DFT results

We ran r²SCAN on a neutral Cu interstitial in RbIrPoO6 (space group P312) (27-atom cell) and found that its total spin magnetic moment of the cell is 5 μ_B and its maximum spin magnetic moment on a single atom is 0.835 μ_B.
When La at the Y position in Y2CoS2Te2O14 (space group P-1) (on 1 of 4 sublattice sites) is calculated with r2SCAN+rVV10, the total spin magnetic moment of the cell is 6 μ_B and the maximum spin magnetic moment on a single atom is 2.644 μ_B.
We ran r²SCAN on Si at the N position (6-fold site) in ZnHfN2 (space group P3m1) (on 1 of 18 sublattice sites) and found that its total spin magnetic moment of the cell is 1 μ_B and its maximum spin magnetic moment on a single atom is 0.265 μ_B.
We ran PBEsol+D3(BJ) on a neutral missing I atom in K2TeBr4I2 (space group C2/m) (36-atom supercell) and found that its total spin magnetic moment of the cell is 1 μ_B and its maximum spin magnetic moment on a single atom is 0.466 μ_B.
When Te substituting for Cl in NaCl (space group Immm) (under +0.75% of biaxial strain in the (110) plane, 1 in 16) is calculated with GGA-PBEsol, the total spin magnetic moment of the cell is 0.996 μ_B and the maximum spin magnetic moment on a single atom is 0.418 μ_B.
We ran GGA-PBEsol on a neutral missing Hg atom in ordered Hg0.2Zn0.8S (space group I-4) (40-atom supercell) (remark: doubtful: the moment doesn't fit the electron count, so bands are partly filled on this k-mesh) and found that its total spin magnetic moment of the cell is 0.876 μ_B and its maximum spin magnetic moment on a single atom is 0.077 μ_B.
We ran r2SCAN+D3(BJ) on F at the O position (site 4 of 8) in LaAlTa2O8 (space group Cm) (6.25% F doping) (remark: doubtful) and found that its total spin magnetic moment of the cell is 0.333 μ_B and its maximum spin magnetic moment on a single atom is 0.060 μ_B.
We ran r²SCAN on a neutral missing O atom (site 1 of 3) in KVS2O8 (space group C2/m) (36-atom supercell) and found that its total spin magnetic moment of the cell is 6 μ_B and its maximum spin magnetic moment on a single atom is 1.661 μ_B.